Calculated properties

B3 MgSe, shear strain of +1.12% between the [001] and [110] directions
functional: WC
average electron effective mass: 0.18 m_e

BeCu2GeS4 (Aem2, orthorhombic)
functional: TM
average electron effective mass: 0.45 m_e

AuAlTiSe4 (I-4)
functional: LDA
average electron effective mass: 0.87 m_e

wurtzite CdSe, ε_[1-100] = -2.4%, uniaxial
functional: HSE06
average electron effective mass: 0.11 m_e
experiment: unstrained CdSe (P63mc): electron mass = 0.13 m_e (mean value)